DFT results

Compound & Space group & System & Theory & Remark & Result \\
\hline
Ga5InN6 & P3m1 & +0.5% biaxial strain in the (0001) plane & PET-MAD-S 1.6 (machine-learned potential) & - & energy relative to the unstrained cell 0.740 meV/atom; mean in-plane stress, positive in tension 1.920 GPa \\
W3Mo5 & C2, monoclinic & (001)-plane biaxial strain: +1.2% & PET-OMAD-S (machine-learned potential) & - & energy relative to the unstrained cell 5.350 meV/atom; mean in-plane stress, positive in tension 4.641 GPa \\
antifluorite lithium sulphide & Fm-3m, cubic & (001)-plane biaxial strain: +1% & CHGNet 0.3.0+D3(BJ) (machine-learned potential) & - & energy relative to the unstrained cell 0.518 meV/atom; mean in-plane stress, positive in tension 0.616 GPa \\
hexagonal-diamond germanium & P63/mmc, hexagonal & (10-10) in-plane biaxial strain of -2.4%, no out-of-plane cell relaxation & Tersoff (force field) & - & energy relative to the unstrained cell 16.54 meV/atom; mean in-plane stress, positive in tension -5.147 GPa \\
α-cesium chloride & - & (111)-plane biaxial strain: -0.5% & SevenNet-0 (machine-learned potential) & - & energy relative to the unstrained cell 0.092 meV/atom; mean in-plane stress, positive in tension -0.079 GPa \\
Sn2Ge5Si & P3m1 & +3.38% shear strain between [11-20] and [1-100] & SevenNet-l3i5 (machine-learned potential) & - & energy relative to the unstrained cell 2.048 meV/atom; shear stress 0.748 GPa \\
VNb2TaC4 & R3m, rhombohedral & uniaxial strain ∥ [0001]: +1% & MACE-MPA-0 (machine-learned potential) & - & energy relative to the unstrained cell 1.269 meV/atom; uniaxial stress, positive in tension 3.763 GPa \\
WS2 (tungsten disulphide) & P63/mmc, hexagonal & (0001)-plane biaxial strain: +3% & GFN1-xTB (tight binding) & - & energy relative to the unstrained cell 21.56 meV/atom; mean in-plane stress, positive in tension 6.444 GPa \\
In2AlAs2Sb & Imm2 & -1.2% uniaxial strain along [001] & DFT (LDA) & - & energy relative to the unstrained cell 0.703 meV/atom; uniaxial stress, positive in tension -0.604 GPa \\
Ti2Hf3Nb2C7 & Imm2, orthorhombic & (001)-plane biaxial strain: -0.75% & MACE-MPA-0 (machine-learned potential) & - & energy relative to the unstrained cell 2.396 meV/atom; mean in-plane stress, positive in tension -4.452 GPa \\
CdZnO2 & P-4m2, tetragonal & uniaxial strain ∥ [100]: +0.75% & DFT-PBE & - & energy relative to the unstrained cell 0.175 meV/atom \\
Mg2CdZn3O6 & Pmmm & +1.6% biaxial strain in the (001) plane & DFT (r2SCAN) & - & energy relative to the unstrained cell 5.317 meV/atom; mean in-plane stress, positive in tension 5.166 GPa \\
BiSb3SeTe5 & Cm & +2.4% biaxial strain in the (010) plane & PBE+D3(BJ) & - & energy relative to the unstrained cell 7.713 meV/atom; mean in-plane stress, positive in tension 1.536 GPa \\
VNbCN & P3m1, trigonal & (0001)-plane biaxial strain: +1.5% & PET-OMat-S (machine-learned potential) & - & energy relative to the unstrained cell 7.580 meV/atom; mean in-plane stress, positive in tension 7.954 GPa \\
rhombohedral BiAlO3 & - & (0001)-plane biaxial strain: -0.75% & PET-OMAD-S+D3(BJ) (machine-learned potential) & - & energy relative to the unstrained cell 1.679 meV/atom; mean in-plane stress, positive in tension -3.303 GPa \\
NbTi2Si2Ge & P2/m, monoclinic & (001) in-plane biaxial strain of +4.5%, no out-of-plane cell relaxation & PET-MAD-S 1.6 (machine-learned potential) & - & energy relative to the unstrained cell 58.19 meV/atom; mean in-plane stress, positive in tension 12.32 GPa \\
TaAl5 & R-3c, rhombohedral & uniaxial [0001] strain of +2.25%, laterally clamped & DFT (LDA) & doubtful & energy relative to the unstrained cell 6.677 meV/atom \\
NbAsO5 (niobium oxide arsenate) & P4/nmm, tetragonal & uniaxial strain ∥ [110]: +1% & MACE-MPA-0+D3(BJ) (machine-learned potential) & - & energy relative to the unstrained cell 0.574 meV/atom; uniaxial stress, positive in tension 1.368 GPa \\
Cd3MnAs2I2 & P3m1 & -1% uniaxial strain along [1-100] & MACE-MPA-0 (machine-learned potential) & - & energy relative to the unstrained cell 0.324 meV/atom; uniaxial stress, positive in tension -0.306 GPa \\
Sn5SbAs6 & Cm, monoclinic & (100) in-plane biaxial strain of +1%, no out-of-plane cell relaxation & vdW-DF-cx & doubtful: it includes the strain energy of another functional's geometry & energy relative to the unstrained cell 8.532 meV/atom \\
monoclinic WO3 & P21/c & +2% uniaxial strain along [100] & PET-OMAD-S (machine-learned potential) & - & energy relative to the unstrained cell 2.143 meV/atom; uniaxial stress, positive in tension 1.730 GPa \\
ZrSnN2Cl2 & - & sheet, +2% biaxial strain in its plane & DFT-PBEsol & - & energy relative to the unstrained cell 8.078 meV/atom; mean in-plane stress, positive in tension 3.518 N/m \\
NaCl-type hafnium monocarbide & - & +2.25% shear, axes [001] and [110] & PET-MAD-S 1.6 (machine-learned potential) & - & energy relative to the unstrained cell 3.061 meV/atom; shear stress 3.530 GPa \\
ScIn2GaO6 & R3 & -0.8% uniaxial strain along [11-20] & DFT (LDA) & - & energy relative to the unstrained cell 0.519 meV/atom; uniaxial stress, positive in tension -1.681 GPa \\
HfZr2S6 & - & free-standing 2D crystal, in-plane uniaxial ε = +0.75%, ⊥ shortest lattice translation & DFT-PBEsol & - & energy relative to the unstrained cell 0.454 meV/atom; uniaxial stress, positive in tension 0.568 N/m \\
CrTiCN & Pmmm, orthorhombic & (001)-plane biaxial strain: +2.4% & PET-OMat-S (machine-learned potential) & - & energy relative to the unstrained cell 16.99 meV/atom; mean in-plane stress, positive in tension 11.70 GPa \\
RuAl2 & I4/mmm & -0.5% uniaxial strain along [100] & DFT-PBE & - & energy relative to the unstrained cell 0.292 meV/atom; uniaxial stress, positive in tension -1.174 GPa \\
HfZrO4 (HZO) & P-4m2, tetragonal & (001)-plane biaxial strain: -1% & PET-OMat-S (machine-learned potential) & - & energy relative to the unstrained cell 4.011 meV/atom; mean in-plane stress, positive in tension -5.685 GPa \\
Ba2AlTaO6 & P4/mmm & +1.8% shear strain between [100] and [001] & DFT-PBEsol & - & energy relative to the unstrained cell 1.673 meV/atom; shear stress 2.320 GPa \\
CoAgCu3 & Imm2 & -1.5% uniaxial strain along [010], other dimensions held & EAM (force field) & doubtful: it relaxed to a cell whose proportions differ from the given one's by over 8% & energy relative to the unstrained cell 1.556 meV/atom; uniaxial stress, positive in tension -2.574 GPa \\
CoCrS2Br2 & - & free-standing 2D crystal, +1.6% in-plane biaxial strain & PET-OMat-S (machine-learned potential) & - & energy relative to the unstrained cell 4.140 meV/atom; mean in-plane stress, positive in tension 1.503 N/m \\
CdSnSi2O6 & C2/c, monoclinic & (001)-plane biaxial strain: -2.4% & SevenNet-l3i5 (machine-learned potential) & - & energy relative to the unstrained cell 7.716 meV/atom; mean in-plane stress, positive in tension -4.061 GPa \\